Simulation summary

Within transition-state theory on RPBE//r2SCAN+rVV10, the reaction Si2H5* + H* → SiH2* + SiH4(g) (elimination from an adsorbed fragment; the group's SiH3 leaves with the other site's H) at two neighbouring rebonded atoms at a step's foot (Si-Si2H5 and Si-H) on otherwise hydrogen-terminated Si(001) 2x1 surface with rebonded SB-type steps (A = 4.73 nm² per surface cell) (remark: not checked against measurements) is found to have a log10 of the rate coefficient for crossing the barrier, in s⁻¹, at 400 °C of -7.6, a log10 of the rate coefficient for crossing the barrier, in s⁻¹, at 600 °C of -3.1, a log10 of the rate coefficient for crossing the barrier, in s⁻¹, at 800 °C of -0.4 and a log10 of the rate coefficient for crossing the barrier, in s⁻¹, at 1000 °C of 1.5. The reaction O-Hf(NEt2)3* → O-Hf(NHEt)(NEt2)2* + CH2=CH2 (alkene elimination; following O-H* + Hf(NEt2)4 → O-Hf(NEt2)3* + HNEt2; the grafted Hf is bonded to one O and one OH of the surface) on α-cristobalite SiO2(101) with 4.9 single silanols per nm² (1.63 nm² cell) was studied in transition-state theory on r2SCAN+rVV10 (remark: not checked against measurements), where its log10 k_int (k_int in s⁻¹, from an intermediate) at 100 °C equals -19.3, its log10 k_int (k_int in s⁻¹, from an intermediate) at 200 °C equals -12.4, its log10 k_int (k_int in s⁻¹, from an intermediate) at 300 °C equals -7.9 and its log10 k_int (k_int in s⁻¹, from an intermediate) at 400 °C equals -4.7.